tetragonal diplatinum silicide (100), d_slab = 9.9 Å
functional: GGA-PBE
avg. NN distance r_NN: 2.460 Å
slab thickness between the outermost nuclei: 8.035 Å
minimum atomic pair distance r_min: 2.427 Å

tetragonal Ni₂S₂Tl (101) in I4/mmm, #139, d_slab = 10.7 Å
functional: GGA-PBEsol
avg. NN distance r_NN: 2.322 Å
slab thickness between the outermost nuclei: 9.822 Å
minimum atomic pair distance r_min: 2.084 Å

Sr3GaN3 in P63/m, (0001) surface, 10.7 Å film
functional: GGA-PBEsol
avg. NN distance r_NN: 2.183 Å
slab thickness between the outermost nuclei: 8.186 Å
minimum atomic pair distance r_min: 1.910 Å

Ge3C in P3m1, (11-20) surface, 3.6 Å film
functional: GGA-PBEsol
avg. NN distance r_NN: 2.067 Å
slab thickness between the outermost nuclei: 2.982 Å
minimum atomic pair distance r_min: 1.847 Å

monoclinic BiSbSeTe₂ in C2/m, #12, atomically thin sheet, number of layers: 1
functional: PBE+D3(BJ)
avg. NN distance r_NN: 2.997 Å
thickness between the outermost atoms: 7.220 Å
cell length a: 4.215 Å
cell parameter along the b axis: 7.319 Å

tetragonal FeMnO₂ (001) in I4₁/amd, #141, d_slab = 4.5 Å
functional: GGA-PBE
avg. NN distance r_NN: 2.146 Å
slab thickness between the outermost nuclei: 2.486 Å
minimum atomic pair distance r_min: 2.127 Å

metallic silver, (0001)-oriented film, roughly 7 Å in thickness, outermost Ag sites occupied by In
functional: GGA-PBE
avg. NN distance r_NN: 2.913 Å
thickness between the outermost atoms: 5.318 Å
first-neighbor distance from a substitutional site to the film's host atoms: 3.146 Å

Co2PtAl in I4/mmm, (100) surface, 7.3 Å film
functional: GGA-PBEsol
avg. NN distance r_NN: 2.478 Å
slab thickness between the outermost nuclei: 5.482 Å
minimum atomic pair distance r_min: 2.428 Å

monoclinic CdHgS₃Zn (010) in Cm, #8, d_slab = 6.1 Å
functional: GGA-PBE
avg. NN distance r_NN: 2.388 Å
slab thickness between the outermost nuclei: 4.491 Å
minimum atomic pair distance r_min: 2.273 Å

monoclinic Ni₃Sb₂Sn₂ (001) in C2/m, #12, d_slab = 15.3 Å
functional: GGA-PBEsol
avg. NN distance r_NN: 2.556 Å
slab thickness between the outermost nuclei: 13.44 Å
minimum atomic pair distance r_min: 2.440 Å

In2Al5 in C2/m, (100) surface, 8.9 Å film
functional: LDA
avg. NN distance r_NN: 2.800 Å
slab thickness between the outermost nuclei: 8.111 Å
minimum atomic pair distance r_min: 2.716 Å

D019 SnTi₃ (0001), d_slab = 7.0 Å
functional: GGA-PBEsol
avg. NN distance r_NN: 2.834 Å
slab thickness between the outermost nuclei: 5.184 Å
minimum atomic pair distance r_min: 2.814 Å